Simulation summary

A Cl-for-O substitution in C-type O₃Sc₂ was studied in DD-RSH-CAM, where its distance from the Cl atom to its nearest neighbour, Sc (charge +1) equals 2.34 Å, its displacement of the Cl atom from the lattice site (charge +1) equals 0.29 Å, its distance from the Cl atom to its nearest neighbour, Sc (charge 0) equals 2.36 Å, its displacement of the Cl atom from the lattice site (charge 0) equals 0.30 Å, its distance from the Cl atom to its nearest neighbour, Sc (charge -1) equals 2.37 Å and its displacement of the Cl atom from the lattice site (charge -1) equals 0.29 Å.